DFT results

MnFe4 in Fmmm, No. 69 by r2SCAN (remark: doubtful) -> volume per atom 12.4 Å^3/atom
Hf5In3(110) surface in P4/mmm, No. 123, 6.5 Å thin film by r2SCAN -> DOS within ~0.2 eV of E_F 1.120 states/eV per atom
LaAu2GaSn(100) surface in P4/nmm, No. 129, 4.5 Å thin film by LDA -> DOS within ~0.2 eV of E_F 0.713 states/eV per atom
Zr2GaSeS3 in C2/m, No. 12 by BLYP (remark: doubtful: it includes the strain energy of another functional's geometry) -> energy relative to the composition-weighted average of Zr2GaSe4 and Zr2GaS4 in their P2/m forms 3.379 meV/atom
Ba5P4(001) surface in Cmce, No. 64, 16.7 Å thin film by mBEEF -> conduction band minimum below the vacuum level 1.32 eV
V11Mo in Immm, No. 71, neutral missing vanadium atom (site 4 of 5), supercell size: 24 atoms by r2SCAN-L -> DOS within ~0.4 eV of E_F 1.507 states/eV per atom
Ba2In2Bi2P in C2/m, No. 12 by PBEsol -> Debye temperature derived from elastic moduli 161.2 K
U4Si2Ge2O15N in P1, No. 1 by HSE06 -> calculated HOMO-LUMO energy gap ΔE_HL 1.266 eV, largest local spin magnetic moment μ_spin 1.694 μ_B